Calculated properties

We ran DFT (LDA) on L21 Co₂MnSi and found that its net spin moment is 1.2 μB per atom. In the lab, Co2MnSi (Fm-3m) shows a saturation moment per atom of 1.27 μB (ground state).
We ran DFT (PBEsol) on Mn5Ga (space group Cmmm) (+1% biaxial strain in the (001) plane, other dimensions held) and found that its net spin moment is 0.6 μB per atom.
We ran DFT (PBEsol) on MnPtRu₂ (space group Pmmm, no. 47) and found that its net spin moment is 0.0 μB per atom.
When murchisite (Cr₅S₆) is calculated with OFR2 (remark: not the ground state), the net spin moment is 1.6 μB per atom. In the lab, it shows a saturation moment per atom of 0.05 μB (ordered NiAs type, maximum value, in ferrimagnetic state above 158 K).